Computed values

CrAl (Imma, no. 74), neutral Cr vacancy, 36-atom cell | v2-sregTM (remark: doubtful) | density of states within about 0.4 eV of the Fermi energy: 0.609 states/eV per atom | spin polarisation near the Fermi level: -6.13 % | total magnetic moment per cell: 1.012 μB | maximum local spin moment: 1.823 μB
RuNi3Al4 (P4/mmm), Fe substituting for Ni (next to 8 Al and 6 Ni), 1 in 12 | BEEF-vdW | density of states within about 0.4 eV of the Fermi energy: 0.431 states/eV per atom | spin polarisation near the Fermi level: 3.20 % | total magnetic moment per cell: 0.693 μB | maximum local spin moment: 0.836 μB
SnGe₁₁ (R3, no. 146) | N12 | density of states within about 0.4 eV of the Fermi energy: 0.062 states/eV per atom
Cr₂GaC MAX phase, Ga-site Co, 1 in 8 | DFT (r2SCAN) (remark: doubtful) | density of states within about 0.4 eV of the Fermi energy: 0.639 states/eV per atom | spin polarisation near the Fermi level: 13.21 % | total magnetic moment per cell: 10.4 μB | maximum local spin moment: 2.074 μB
ZrSeTe (Cm), Sb substituting for Te (site 1 of 4), 1 in 12 | rVV10 | density of states within about 0.4 eV of the Fermi energy: 0.286 states/eV per atom
Ti₂WMoSe₈ (Imm2, no. 44), Ti-site Cd, 1 in 4 | rVV10 | density of states within about 0.4 eV of the Fermi energy: 0.321 states/eV per atom
TiNbMo₆ (Amm2, no. 38), neutral Ti-on-Mo antisite (site 4 of 4), 32-atom cell | DFT (r2SCAN) | density of states within about 0.4 eV of the Fermi energy: 0.678 states/eV per atom
WMo3Fe8 (P3m1) | DFT (r2SCAN) | density of states within about 0.4 eV of the Fermi energy: 0.787 states/eV per atom | spin polarisation near the Fermi level: -6.45 % | maximum local spin moment: 2.737 μB
RuCo₂Ni₃Al₆ (Pmm2, no. 25) | hybrid DFT (HSE06) | density of states within about 0.4 eV of the Fermi energy: 0.233 states/eV per atom | spin polarisation near the Fermi level: 10.73 % | maximum local spin moment: 1.309 μB
NbW₃Se₅Te₃ (P1, no. 1) | rev-vdW-DF2 | density of states within about 0.4 eV of the Fermi energy: 0.452 states/eV per atom
RuNi₃InSi₇ (P1, no. 1), close pair | hybrid DFT (HSE06) | density of states within about 0.4 eV of the Fermi energy: 0.209 states/eV per atom
Yb₂MnS₄ thiospinel | DFT (LDA) (remark: 4f moments left out) | density of states within about 0.4 eV of the Fermi energy: 0.048 states/eV per atom | spin polarisation near the Fermi level: 10.88 % | maximum local spin moment: 4.028 μB
AmOBr (P4/nmm, no. 129) | LDA+U (remark: doubtful) | density of states within about 0.4 eV of the Fermi energy: 0.001 states/eV per atom
Zr₄CuN₂ (P2₁/m, no. 11), Zr-site W (16-fold site), 1 in 16 | vdW-DF | density of states within about 0.4 eV of the Fermi energy: 0.468 states/eV per atom
Pt₂PdCu₃ (P4/mmm, no. 123) | DFT (PBEsol) | density of states within about 0.4 eV of the Fermi energy: 1.052 states/eV per atom
ScRu₂RhGa₄ (R3̄m, no. 166), Ga-site Si (next to 6 Ga, 3 Rh, 4 Ru and 1 Sc), 1 in 16 | HSE12s | density of states within about 0.4 eV of the Fermi energy: 0.243 states/eV per atom
ScHfCuGa (F-43m), neutral Hf vacancy, 32-atom cell | r2SCAN+D3(BJ)-ATM | density of states within about 0.4 eV of the Fermi energy: 0.620 states/eV per atom | spin polarisation near the Fermi level: 6.45 % | total magnetic moment per cell: 4.893 μB | maximum local spin moment: 0.341 μB
PdCuAl₂ (P4/mmm, no. 123), neutral Pd vacancy, 32-atom cell | DFT (PBEsol) | density of states within about 0.4 eV of the Fermi energy: 0.223 states/eV per atom
In4NAs3 (Amm2), neutral In-on-As antisite (site 1 of 2), 32-atom cell | hybrid DFT (HSE06) | density of states within about 0.4 eV of the Fermi energy: 0.140 states/eV per atom
Mn₂Al₃Si₂ (Cm, no. 8), neutral Al vacancy (site 3 of 3), 35-atom cell | DFT (PBEsol) | density of states within about 0.4 eV of the Fermi energy: 0.614 states/eV per atom | spin polarisation near the Fermi level: -21.61 % | total magnetic moment per cell: 3.371 μB | maximum local spin moment: 1.063 μB
In3Se4 (R-3m) | optB86b-vdW | density of states within about 0.4 eV of the Fermi energy: 0.186 states/eV per atom
NbRhCu₄ (F4̄3m, no. 216), Rh-site Ir, 1 in 4 | vdW-DF2 | density of states within about 0.4 eV of the Fermi energy: 0.378 states/eV per atom
B2 WMo (Pm-3m), Ta substituting for W, 1 in 16 | TM | density of states within about 0.4 eV of the Fermi energy: 0.512 states/eV per atom
MgHf₄InC₂ (P6̄m2, no. 187) | vdW-DF3-opt2 | density of states within about 0.4 eV of the Fermi energy: 0.479 states/eV per atom